Simulation summary

Compound & Symmetry & Functional & Average volume per atom [Å3/atom] \\
\hline
Cu₂Zn & #164 & rev-vdW-DF2 & 12.5 \\
Zn2TaN3 & Cmc21 & r2SCAN+rVV10 & 12.4 \\